Computed values

[DFT-r2SCAN] amorphous InGaZnO4 of low density (5.53 g/cm³), O atom (bonded to 4 In; 2.54 Å from the defect) at interstitial H (charge -1; as a hydroxyl; nearest metals In at 2.5 Å, Ga at 2.6 Å, In at 2.8 Å, In at 2.8 Å and Zn at 2.9 Å) (remark: not checked against measurements; a learned potential made the glass; it may ionize in a larger cell; metals trap two of the electrons, and in HSE06 such forms are almost never as stable as charge +1; without the cell's charged background, about 0.2 eV higher per unit of positive charge; with the core hole its sign may differ): initial-state contribution to the O 1s binding energy shift from the average over O atoms in the defect-free film = -0.06 eV, O 1s binding energy shift without final-state effects, relative to the same atom in the absence of the defect = 0.10 eV